Q: What does HSE06-D3(BJ)//r2SCAN+rVV10 give for the etch step (*O)3Si(CH3) + H2O(g) → (*O)3Si(OH) + CH4(g) (H2O replacing CH3) on (101)-oriented α-cristobalite SiO2 with 4.9 single surface silanol groups per square nanometer (1.63 nm² cell)?
A: The lowest unoccupied eigenvalue of the reacted slab, referenced to the vacuum level, with no gas-phase products present is -1.44 eV.

Q: What does LAK on r2SCAN geometries give for an In atom (bonded to 5 O; to 6 O without the defect; 2.62 Å from the defect) at an O vacancy holding one H (charge -1; as H on metal; the missing O was bonded to 2 In, 1 Ga and 1 Zn; nearest metals Ga at 1.7 Å, Zn at 2.6 Å, In at 2.6 Å, In at 3.0 Å and Zn at 3.4 Å) in amorphous InGaZnO4 of low density (4.75 g/cm³) (remark: such values missed their lab check, which had only other elements; a learned potential made the glass; it may ionize in a larger cell; metals trap two of the electrons, and in HSE06 such forms are almost never as stable as charge +1; includes a lasting rearrangement of the glass)?
A: The ¹¹⁵In C_Q is 249 MHz.

Task: estimate the rev-vdW-DF2 result for solid Ga2(C2H6NO)2(Me)4 (C2H6NO has SMILES CN(C)[O-]) (molecular crystal, space group P21/c, 2 formula units per primitive cell).
Answer: ρ 1.558 g/cc, cell edge length parallel to the unique axis 8.605 Å and lowest zone-center optical phonon frequency 31 cm-1

Q: What does harmonic transition-state theory on RPBE//rev-vdW-DF2 give for NbI2(a) → NbI(a) + I(a) on the Si-terminated (10-12) face of NbSi2 (remark: the surface itself rearranges)?
A: The log10 of the forward rate constant in s⁻¹ at 200 °C is 13.0, the log10 of the forward rate constant in s⁻¹ at 300 °C is 13.1 and the log10 of the forward rate constant in s⁻¹ at 400 °C is 13.1.

Task: estimate the RPBE//rev-vdW-DF2 result for the reaction Ru(Me-amd)2(CO)2* + O* → Ru(Me-amd)2(CO)* + CO2* on Ru(0001) (Me-amd: N,N'-dimethylacetamidinate) (remark: this method puts whole depositions too far uphill).
Answer: ΔEr (each adsorbed species calculated separately) 0.59 eV

Task: estimate the r²SCAN result for an O atom (bonded to 3 In and 1 Ga at 1.86 to 2.40 Å) in amorphous In-Ga-Zn oxide (In:Ga:Zn = 4:2:3) (defect-free, quenched sample 2) (remark: such values missed their lab check; a learned potential made the glass).
Answer: ¹⁷O quadrupolar coupling constant C_Q 2.78 MHz and electric-field-gradient (EFG) asymmetry η 0.88

Task: estimate the ωB97X-D3(BJ) result for gaseous SnMe(NMe2)⁻ (doublet, anion of: (dimethylamido)(methyl)tin).
Answer: zero-point vibrational energy 3.136 eV

Q: What does PBEsol ΔSCF on r2SCAN+rVV10 geometries give for an O atom (bonded to H and C, and to Al of the surface) of intact adsorbed EtOH on bare NiAl(110) (coverage 1.08 per nm²) (remark: not checked against measurements)?
A: The core-level O 1s binding-energy shift (relative to O bonded to H and C in gaseous EtOH, after adding the adsorbate-free surface's work function) is -0.13 eV.

Task: estimate the r2SCAN+rVV10//rev-vdW-DF2 result for MoOCl4 adsorbed on Mo(110) precovered with 7.1 CH3 per nm² (1.12 nm² cell) (remark: the same calculation in rev-vdW-DF2 missed its lab check on clean surfaces; the layer rearranges into a higher form than its reference, and a lower one may exist).
Answer: E_ads (negative if bound) -3.66 eV

Task: estimate the DD-RSH-CAM result for C substituting for O (C_O) in HfO4Zr [Cmmm, No. 65] (on the 4g site with 1 Hf + 2 Zr neighbours at a mean 2.10 Å).
Answer: nearest-neighbour C–O distance, charge state +4 1.28 Å, off-center displacement of C (charge state +4) 1.64 Å, nearest-neighbour C–Zr distance, charge state -1 2.13 Å, off-center displacement of C (charge state -1) 0.03 Å, nearest-neighbour C–Zr distance, charge state -2 2.02 Å and off-center displacement of C (charge state -2) 0.01 Å

Task: estimate the ωB97X-D3(BJ) result for gaseous CrO2(NH2)2⁻ (doublet, anion of: diamidodioxochromium).
Answer: Cr–O distance (center to ligand) 1.591 Å, Cr–N distance (center to ligand) 1.913 Å, N-Cr-N bond angle 94 °, minimum bond angle θ(N–Cr–O) 108 °, largest ∠N–Cr–O 113 ° and O-Cr-O bond angle 118 °

Task: estimate the ωB97M-V/C-PCM//B3LYP-D4 result for Si-H bond oxidation by HO2⁻ in water (Si cluster model Si(SiH3)2F-H) (3 further explicit waters, etchant at 1 mol/L, multistep oxidation) (remark: this method missed its lab check; probably too high, as this functional overestimates saddles with a long O-O bond).
Answer: G_rel of TS2 (H–O formation + Si–H scission + O–O scission + H transfer, 25 °C, zero at isolated reactants) 35.7 kJ mol⁻¹

Task: estimate the ωB97M-V//ωB97X-D3(BJ) result for the gas-phase dissociative electron attachment e⁻ + TiCpBr → TiCp + Br⁻ (remark: not checked against measurements; a ground state's spin is unsure).
Answer: thermochemical threshold at 0 K 1.62 eV

Task: estimate the CCSD(T)-corrected RPA+rSE//r2SCAN+rVV10 result for Hf(NMe2)4 adsorbed on β-Si3N4(0001) with 6.0 NH2 and 6.0 NH per nm² (coverage 0.67 per nm², intact) (remark: not checked against measurements; the cluster correction is less sure than usual).
Answer: adsorption energy E_ads (negative = exothermic) -0.77 eV

Task: estimate the HSE result for Sb substituting for S (Sb_S) in zinc-blende SZn (remark: not checked against measurements).
Answer: E_ZPL (electron capture, initial charge 0) 1.85 eV, Franck-Condon shift dFC for capture of an electron by a center of charge 0 0.48 eV, average phonon energy ⟨ħω⟩ for electron trapping at a defect of charge 0 29 meV, lower bound on the HR factor for electron capture at charge 0 16.7, classical energy barrier to non-radiative electron capture by the defect in charge state 0 0.97 eV and luminescence band maximum for radiative capture of an electron by the defect with charge 0 1.37 eV

Q: What does r2SCAN+rVV10 give for the reaction HfH* + 3 F* → HfHF3(g) at the added Hf atom (originally bonded to 6 F) on HfF4(100) carrying one additional HfF4 formula unit (1.52 nm² cell) (remark: not checked against measurements)?
A: The energy required for desorption of the etch product is 2.27 eV.

Q: What does r2SCAN+rVV10 give for an O vacancy at the 180° domain wall on (100) in tetragonal BaTiO3 (with a and b clamped to SrTiO3, charge +2, defect at (0, 0.5, 0.5) of the non-polar parent's cell, one defect per 65 Å² of wall, wall moving held flat) (remark: not checked against measurements)?
A: The energy barrier for moving the defect-free domain wall over the same wall area is 0.296 eV.

Q: What does RPBE//rev-vdW-DF2 give for the reaction POF3* → PF3* + O* on Ir(111) precovered with 2.9 PF3 per nm² (1.03 nm² cell) (remark: the reactant is unbound in this method, so this means little)?
A: The activation energy from the adsorbed reactant is 0.03 eV.

Q: What does rev-vdW-DF2 give for an ordered monolayer of the alkyne C14H26 (R-C≡CH → RCC* + ½ H2, R = dodecyl) on bare TiN(100) (remark: this kind of calculation missed its lab check)?
A: The packing density with the lowest energy per molecule among 3.2, 3.74 and 4.48 is 3.20 molecules/nm².

Task: estimate the r2SCAN molecular dynamics result for the recoil ejection of SiCl from the surface of Si(111), with one Cl on each top Si atom (kick 50° from the outward normal at a random open azimuth to the group SiCl as a whole, which has 3 Si-Si bonds to the surface and whose Si lies 2.06 Å below the highest atom, 1.15 nm² cell at 0 K, one trajectory after a recoil of 8.811 eV).
Answer: force on SiCl at 175.3 fs (positive back toward the surface) 0.10 eV/Å, force on SiCl at 210.76 fs (positive back toward the surface) 0.12 eV/Å and force on SiCl at 243.68 fs (positive back toward the surface) 0.05 eV/Å

Q: What does r²SCAN give for a Ga atom (bonded to 4 O; 3.69 Å from the defect) at an O vacancy holding one H (charge -1; as H on metal; the missing O was bonded to 3 In and 1 Ga; nearest metals Ga at 2.3 Å, In at 2.3 Å, In at 2.4 Å, In at 2.5 Å and Zn at 3.1 Å) in In-Ga-Zn oxide (amorphous, 1:2:1 metal atomic ratio) (remark: not checked against measurements; a learned potential made the glass; it may ionize in a larger cell; metals trap two of the electrons, and in HSE06 such forms are almost never as stable as charge +1; includes a lasting rearrangement of the glass; without the cell's charged background, about 0.2 eV higher per unit of positive charge; with the core hole its sign may differ)?
A: The Ga 1s binding energy shift in the initial-state approximation, relative to the Ga mean in the pristine film is -0.24 eV and the initial-state Ga 1s core-level binding energy shift relative to the same atom in the defect-free structure is 0.05 eV.

Task: estimate the ωB97M-V//ωB97X-D3(BJ) result for the gas-phase DI channel e⁻ + GeH(NH2)3 → 2e⁻ + Ge(NH2)3⁺ + H (remark: not checked against measurements).
Answer: thermochemical threshold at 0 K 9.44 eV

Q: What does HSE06 + Boltzmann transport with a constant mean free path give for MnP-type AsMo [Pnma, No. 62] (r2SCAN structure, axes b < a < c) (remark: the same calculation in r2SCAN missed its lab check)?
A: The apparent carrier concentration from the magnitude of the mean Hall coefficient at 295 K is 1.64 ×10²² cm⁻³ and the Hall mobility at 295 K divided by the mean free path in nm is 1.81 cm²/(V s).

Q: What does rev-vdW-DF2//r2SCAN+rVV10 give for the reaction OH* + CF3COOH → O2CCF3* + H2O on amorphous HfO2 with 6.7 OH/nm² (1.19 nm² cell) (remark: not checked against measurements; one patch of a glass that a learned potential made)?
A: The adsorbed-product state energy with respect to the isolated reactants is -1.39 eV, the energy of the separated products relative to the separated reactants is -0.78 eV and the energy cost of desorbing the volatile by-product is 0.61 eV.